Simulation summary

At the PBEsol+D3 level, scheelite-type NaO4I in I41/a shows a min. optical phonon freq. at Γ (imag. as negative) of 97.19 cm-1.